Simulation summary

Within ωB97X-D3(BJ), the gas-phase oxidative addition MoHCp(CO)2 + H2O → MoH2Cp(OH)(CO)2 is found to have a ΔS_rxn at 298 K and 1 bar of -151.9 J/(mol K) and a zero-point energy difference (products minus reactants) of 2.8 kJ mol⁻¹.

the gas-phase ligand exchange In(CH3)2F + Al(CH3)3 → In(CH3)3 + Al(CH3)2F was studied in ωB97X-D3(BJ), where its ΔS_rxn at 298 K and 1 bar equals 13.3 J/(mol K) and its zero-point energy difference (products minus reactants) equals 0.2 kJ mol⁻¹.